Calculated properties

[harmonic transition-state theory on RPBE//rev-vdW-DF2] surface reaction Mo(OH)* + H* = Mo* + H₂O* on the (321) facet of Mo (remark: the saddle is only one stage's, and another may be higher; DFT didn't follow the whole path): 200 °C forward rate constant per site at unit coverages, log10(k/s⁻¹) = -5.5, 300 °C forward rate constant per site at unit coverages, log10(k/s⁻¹) = -2.0, 400 °C forward rate constant per site at unit coverages, log10(k/s⁻¹) = 0.4, log10(k_rev/s⁻¹) at 300 °C, per site at unit coverages = 9.7
[harmonic transition-state theory on optB88-vdW//rev-vdW-DF2] CH₂C* → CH₂* + C* on Si-terminated Mo₅Si₃(110) (remark: the same calculation in rev-vdW-DF2 missed its lab check on barriers; the barrier may be too low, as DFT didn't follow the whole path): lg(k_fwd/s⁻¹) at 200 °C = -4.4, lg(k_fwd/s⁻¹) at 300 °C = -1.3, lg(k_fwd/s⁻¹) at 400 °C = 0.8, log10(k_rev/s⁻¹) at 300 °C, per site at unit coverages = 5.1
[harmonic transition-state theory on r2SCAN+rVV10//rev-vdW-DF2] the reaction CH3NC(C)O* → CH3NCO* + C* on Ru(10-11) (remark: the same calculation in rev-vdW-DF2 missed its lab check on barriers): lg(k_fwd/s⁻¹) at 200 °C = 6.8, lg(k_fwd/s⁻¹) at 300 °C = 7.9, lg(k_fwd/s⁻¹) at 400 °C = 8.7, log10(k_rev/s⁻¹) at 300 °C, per site at unit coverages = 0.7
[harmonic transition-state theory on RPBE//rev-vdW-DF2] reaction Cu(dmap)2* → Cu(dmap)* + dmap* on Cu(111), dmap: 1-dimethylamino-2-propoxide (remark: the saddle has no imaginary mode on a rigid slab): lg(k_fwd/s⁻¹) at 200 °C = 5.8, lg(k_fwd/s⁻¹) at 300 °C = 6.9, lg(k_fwd/s⁻¹) at 400 °C = 7.7, log10(k_rev/s⁻¹) at 300 °C, per site at unit coverages = 6.4, base-10 logarithm of the reactive sticking coefficient at 300 °C = -11.7
[harmonic transition-state theory on RPBE//rev-vdW-DF2] dissociation of adsorbed CHCHCHCHCHCH into adsorbed CHCHCHCHCHC and H on Rh(111): lg(k_fwd/s⁻¹) at 200 °C = 9.5, lg(k_fwd/s⁻¹) at 300 °C = 10.2, lg(k_fwd/s⁻¹) at 400 °C = 10.7, log10(k_rev/s⁻¹) at 300 °C, per site at unit coverages = 8.0
[harmonic transition-state theory on optB88-vdW//rev-vdW-DF2] Al(C₂H₅)₃I(ads) + TiI₃(ads) → Al(C₂H₅)₂I(ads) + Ti(C₂H₅)I₃(ads) on Al-terminated γ-TiAl(110) (remark: the same calculation in rev-vdW-DF2 missed its lab check on barriers; the program warned about an electronic state; only an estimate, as no saddle converged): 200 °C forward rate constant per site at unit coverages, log10(k/s⁻¹) = 6.7, 300 °C forward rate constant per site at unit coverages, log10(k/s⁻¹) = 7.4, 400 °C forward rate constant per site at unit coverages, log10(k/s⁻¹) = 7.8, log10(k_rev/s⁻¹) at 300 °C, per site at unit coverages = 5.8
[harmonic transition-state theory on r2SCAN+rVV10//rev-vdW-DF2] the reaction CN* → C* + N* on Si/Ti-terminated C54-TiSi2(131) (axes a < b < c) (remark: the same calculation in rev-vdW-DF2 missed its lab check on barriers): lg(k_fwd/s⁻¹) at 200 °C = -1.6, lg(k_fwd/s⁻¹) at 300 °C = 1.0, lg(k_fwd/s⁻¹) at 400 °C = 2.8
[harmonic transition-state theory on rev-vdW-DF2] surface reaction Al(Me-amd)(C₂H₅)(ads) → Al(Me-amd)(ads) + C₂H₅(ads) on NiAl(110) (Al/Ni termination), Me-amd: N,N'-dimethylacetamidinate (remark: this method missed its lab check on barriers): lg(k_fwd/s⁻¹) at 200 °C = 4.4, lg(k_fwd/s⁻¹) at 300 °C = 6.0, lg(k_fwd/s⁻¹) at 400 °C = 7.1, log10(k_rev/s⁻¹) at 300 °C, per site at unit coverages = 9.8
[harmonic transition-state theory on rev-vdW-DF2] the reaction Ta(NH2)I* → Ta(NH2)* + I* on N-terminated ε-TaN(10-11) (remark: this method missed its lab check on barriers): lg(k_fwd/s⁻¹) at 200 °C = 11.4, lg(k_fwd/s⁻¹) at 300 °C = 11.6, lg(k_fwd/s⁻¹) at 400 °C = 11.7, log10(k_rev/s⁻¹) at 300 °C, per site at unit coverages = 11.6
[harmonic transition-state theory on r2SCAN+rVV10//rev-vdW-DF2] elementary step HCO* + * → CO* + H* on tetragonal WSi₂(112) with Si termination (remark: the same calculation in rev-vdW-DF2 missed its lab check on barriers): lg(k_fwd/s⁻¹) at 200 °C = 2.2, lg(k_fwd/s⁻¹) at 300 °C = 4.4, lg(k_fwd/s⁻¹) at 400 °C = 6.0, log10(k_rev/s⁻¹) at 300 °C, per site at unit coverages = 4.2
[harmonic transition-state theory on r2SCAN+rVV10//rev-vdW-DF2] surface reaction CoCl₂* + H* ⟶ CoCl* + HCl* on the Co/Si-terminated CoSi₂(110) slab (remark: the same calculation in rev-vdW-DF2 missed its lab check on barriers): 200 °C forward rate constant per site at unit coverages, log10(k/s⁻¹) = -2.6, 300 °C forward rate constant per site at unit coverages, log10(k/s⁻¹) = 0.5, 400 °C forward rate constant per site at unit coverages, log10(k/s⁻¹) = 2.8, log10(k_rev/s⁻¹) at 300 °C, per site at unit coverages = 1.3
[harmonic transition-state theory on r2SCAN+rVV10//rev-vdW-DF2] the reaction MoO(OH)Cl2* → MoOCl2* + OH* on Si-terminated tetragonal MoSi2(112) (remark: the same calculation in rev-vdW-DF2 missed its lab check on barriers): lg(k_fwd/s⁻¹) at 200 °C = 11.8, lg(k_fwd/s⁻¹) at 300 °C = 12.0, lg(k_fwd/s⁻¹) at 400 °C = 12.1, log10(k_rev/s⁻¹) at 300 °C, per site at unit coverages = 5.1
[harmonic transition-state theory on RPBE//rev-vdW-DF2] the reaction Mo(NH2)(CO)3* → Mo(CO)3* + NH2* on Mo/N-terminated β-Mo2N(001): lg(k_fwd/s⁻¹) at 200 °C = 6.4, lg(k_fwd/s⁻¹) at 300 °C = 7.6, lg(k_fwd/s⁻¹) at 400 °C = 8.5, log10(k_rev/s⁻¹) at 300 °C, per site at unit coverages = 12.7
[harmonic transition-state theory on rev-vdW-DF2] splitting of surface-bound SiH₂N(C(CH₃)(NCH₃))(CH₃) into surface-bound SiHN(C(CH₃)(NCH₃))(CH₃) and one hydrogen adatom on the (111) face of nickel (remark: this method missed its lab check on barriers): lg(k_fwd/s⁻¹) at 200 °C = 12.6, lg(k_fwd/s⁻¹) at 300 °C = 12.6, lg(k_fwd/s⁻¹) at 400 °C = 12.6, log10(k_rev/s⁻¹) at 300 °C, per site at unit coverages = 10.0
[harmonic transition-state theory on RPBE//rev-vdW-DF2] the reaction Zn(C2H5)* + H* → Zn* + C2H6* on W(110) (remark: a lower path, on which other bonds change too, may exist): 200 °C forward rate constant per site at unit coverages, log10(k/s⁻¹) = -5.0, 300 °C forward rate constant per site at unit coverages, log10(k/s⁻¹) = -1.8, 400 °C forward rate constant per site at unit coverages, log10(k/s⁻¹) = 0.4, log10(k_rev/s⁻¹) at 300 °C, per site at unit coverages = 0.0
[harmonic transition-state theory on rev-vdW-DF2] elementary step Al(CH₃)ClF* → Al(CH₃)Cl* + F* at the Al/Ir-terminated (110) surface of IrAl (remark: this method missed its lab check on barriers): lg(k_fwd/s⁻¹) at 200 °C = 3.1, lg(k_fwd/s⁻¹) at 300 °C = 5.0, lg(k_fwd/s⁻¹) at 400 °C = 6.4, log10(k_rev/s⁻¹) at 300 °C, per site at unit coverages = 11.1, base-10 logarithm of the reactive sticking coefficient at 300 °C = 0.0
[harmonic transition-state theory on rev-vdW-DF2] cyclo[CH(SiCl₃)CHCHCHCH]* + * → cyclo[CH(SiCl₂)CHCHCHCH]* + Cl* on CoSi(100) (Co/Si-terminated) (remark: this method missed its lab check on barriers; DFT didn't follow the whole path): lg(k_fwd/s⁻¹) at 200 °C = 4.9, lg(k_fwd/s⁻¹) at 300 °C = 6.2, lg(k_fwd/s⁻¹) at 400 °C = 7.0, log10(k_rev/s⁻¹) at 300 °C, per site at unit coverages = -3.7, base-10 logarithm of the reactive sticking coefficient at 300 °C = 0.0
[harmonic transition-state theory on rev-vdW-DF2] dissociation of adsorbed Ir(CH₂CHCH₂)(CO)₃ into adsorbed Ir(CH₂CCH₂)(CO)₃ and H on Ir(111) (remark: this method missed its lab check on barriers; a bond is so stretched that an adsorbate may be little more than its pieces; a ligand is bound by another atom than usual; the barrier may be far too high, as the path may not begin at the reactant's lowest pose; it probably has a faster way to split): lg(k_fwd/s⁻¹) at 200 °C = 10.2, lg(k_fwd/s⁻¹) at 300 °C = 10.7, lg(k_fwd/s⁻¹) at 400 °C = 11.2
[harmonic transition-state theory on r2SCAN+rVV10//rev-vdW-DF2] reaction Pt(acac)* + H* → Pt* + Hacac* on Pt(111), Hacac: acetylacetone (enol), acac: acetylacetonate (remark: the same calculation in rev-vdW-DF2 missed its lab check on barriers; the saddle is only one stage's, and another may be higher; DFT didn't follow the whole path): 200 °C forward rate constant per site at unit coverages, log10(k/s⁻¹) = 5.0, 300 °C forward rate constant per site at unit coverages, log10(k/s⁻¹) = 6.1, 400 °C forward rate constant per site at unit coverages, log10(k/s⁻¹) = 6.8, log10(k_rev/s⁻¹) at 300 °C, per site at unit coverages = 10.2
[harmonic transition-state theory on optB88-vdW//rev-vdW-DF2] the reaction Ti(N(CH3)2)(NH)* → Ti(HN(CH3)2)N* on N/Ti-terminated TiN(100) (remark: the same calculation in rev-vdW-DF2 missed its lab check on barriers): lg(k_fwd/s⁻¹) at 200 °C = -8.5, lg(k_fwd/s⁻¹) at 300 °C = -4.7, lg(k_fwd/s⁻¹) at 400 °C = -2.0, log10(k_rev/s⁻¹) at 300 °C = 6.3
[harmonic transition-state theory on RPBE//rev-vdW-DF2] the reaction CNH2* → CNH* + H* on Ru/Si-terminated CsCl-type RuSi(110): lg(k_fwd/s⁻¹) at 200 °C = 1.3, lg(k_fwd/s⁻¹) at 300 °C = 3.5, lg(k_fwd/s⁻¹) at 400 °C = 5.0, log10(k_rev/s⁻¹) at 300 °C, per site at unit coverages = -1.2
[harmonic transition-state theory on optB88-vdW//rev-vdW-DF2] reaction Ni(cyclo[C(CHCH3)CHCHCHCH])* → Ni* + cyclo[C(CHCH3)CHCHCHCH]* on Ni/Si-terminated NiSi(111) (remark: the same calculation in rev-vdW-DF2 missed its lab check on barriers; the saddle has no imaginary mode on a rigid slab; the surface itself rearranges; the saddle is mainly another motion than the bond's breaking): lg(k_fwd/s⁻¹) at 200 °C = 2.0, lg(k_fwd/s⁻¹) at 300 °C = 3.8, lg(k_fwd/s⁻¹) at 400 °C = 5.1, log10(k_rev/s⁻¹) at 300 °C, per site at unit coverages = 7.6
[harmonic transition-state theory on rev-vdW-DF2] Al(CH₃)Br(ads) → AlBr(ads) + CH₃(ads) on Al₃Ta(110) with Al termination (remark: this method missed its lab check on barriers; the saddle has no imaginary mode on a rigid slab): lg(k_fwd/s⁻¹) at 200 °C = 4.8, lg(k_fwd/s⁻¹) at 300 °C = 6.2, lg(k_fwd/s⁻¹) at 400 °C = 7.1
[harmonic transition-state theory on r2SCAN+rVV10//rev-vdW-DF2] *SiClI₃ → *SiClI₂ + *I on NiSi₂(111) (Si-terminated) (remark: the same calculation in rev-vdW-DF2 missed its lab check on barriers): lg(k_fwd/s⁻¹) at 200 °C = 8.2, lg(k_fwd/s⁻¹) at 300 °C = 9.1, lg(k_fwd/s⁻¹) at 400 °C = 9.7, log10(k_rev/s⁻¹) at 300 °C, per site at unit coverages = -3.4, base-10 logarithm of the reactive sticking coefficient at 300 °C = -2.6
[harmonic transition-state theory on rev-vdW-DF2] the reaction CH2CHCH* → C2H2* + CH2* on Si-terminated MnP-type RhSi(011) (axes b < a < c) (remark: this method missed its lab check on barriers): lg(k_fwd/s⁻¹) at 200 °C = -4.1, lg(k_fwd/s⁻¹) at 300 °C = -1.1, lg(k_fwd/s⁻¹) at 400 °C = 1.0, log10(k_rev/s⁻¹) at 300 °C, per site at unit coverages = 4.2
[harmonic transition-state theory on rev-vdW-DF2] the reaction acac* + CH3OH* → Hacac* + CH3O* on Co(0001), Hacac: acetylacetone (enol), acac: acetylacetonate (remark: this method missed its lab check on barriers): 200 °C forward rate constant per site at unit coverages, log10(k/s⁻¹) = 8.9, 300 °C forward rate constant per site at unit coverages, log10(k/s⁻¹) = 9.4, 400 °C forward rate constant per site at unit coverages, log10(k/s⁻¹) = 9.7, log10(k_rev/s⁻¹) at 300 °C, per site at unit coverages = 9.2
[harmonic transition-state theory on optB88-vdW//rev-vdW-DF2] reaction Ni(CH2CCH2)* → Ni* + CH2CCH2* on Ni-terminated δ-Ni2Si(100) (axes b < a < c) (remark: the same calculation in rev-vdW-DF2 missed its lab check on barriers): lg(k_fwd/s⁻¹) at 200 °C = 9.2, lg(k_fwd/s⁻¹) at 300 °C = 9.8, lg(k_fwd/s⁻¹) at 400 °C = 10.3, log10(k_rev/s⁻¹) at 300 °C, per site at unit coverages = 10.0
[harmonic transition-state theory on optB88-vdW//rev-vdW-DF2] *SiHBr₂ → *SiBr₂ + *H on Mo₃Si(110) (Si-terminated) (remark: the same calculation in rev-vdW-DF2 missed its lab check on barriers): lg(k_fwd/s⁻¹) at 200 °C = 8.1, lg(k_fwd/s⁻¹) at 300 °C = 9.0, lg(k_fwd/s⁻¹) at 400 °C = 9.6, log10(k_rev/s⁻¹) at 300 °C, per site at unit coverages = 11.7
[harmonic transition-state theory on RPBE//rev-vdW-DF2] reaction Sc(acac)2* → Sc(CH3C(O)CHC(CH2)O)(acac)* + H* on Al/Sc-terminated Al3Sc(111), acac: acetylacetonate: lg(k_fwd/s⁻¹) at 200 °C = 11.2, lg(k_fwd/s⁻¹) at 300 °C = 11.6, lg(k_fwd/s⁻¹) at 400 °C = 11.8, log10(k_rev/s⁻¹) at 300 °C, per site at unit coverages = 6.9
[harmonic transition-state theory on optB88-vdW//rev-vdW-DF2] SiCl* + H* → Si* + HCl* on PtSi(011) (Si termination, cell with b < a < c) (remark: the same calculation in rev-vdW-DF2 missed its lab check on barriers): 200 °C forward rate constant per site at unit coverages, log10(k/s⁻¹) = -6.1, 300 °C forward rate constant per site at unit coverages, log10(k/s⁻¹) = -2.7, 400 °C forward rate constant per site at unit coverages, log10(k/s⁻¹) = -0.3, log10(k_rev/s⁻¹) at 300 °C, per site at unit coverages = 10.6
[harmonic transition-state theory on r2SCAN+rVV10//rev-vdW-DF2] Ti(CH₂)Cl₃(ads) → TiCl₃(ads) + CH₂(ads) on Al₃Ti(110) with Al termination (remark: the same calculation in rev-vdW-DF2 missed its lab check on barriers): lg(k_fwd/s⁻¹) at 200 °C = 5.5, lg(k_fwd/s⁻¹) at 300 °C = 6.9, lg(k_fwd/s⁻¹) at 400 °C = 7.9
[harmonic transition-state theory on r2SCAN+rVV10//rev-vdW-DF2] H₂O* + I* → HI* + OH* on the Si-terminated IrSi(011) surface (b < a < c) (remark: the same calculation in rev-vdW-DF2 missed its lab check on barriers; a lower minimum lies just before the saddle; probably too high; no saddle, and the path may rise further): 200 °C forward rate constant per site at unit coverages, log10(k/s⁻¹) = 8.4, 300 °C forward rate constant per site at unit coverages, log10(k/s⁻¹) = 9.4, 400 °C forward rate constant per site at unit coverages, log10(k/s⁻¹) = 10.1